Simulation summary

crystal, case, theory, remark, Bader effective charge of that N [e]
single N-for-O substitution in an amorphous InGaZnO4 model obtained by cooling at 3 K ps⁻¹, "charge 0, with N bonded to Ga at 1.89 Å, Ga at 1.91 Å, In at 2.21 Å", r2SCAN meta-GGA, a learned potential made the glass, -1.16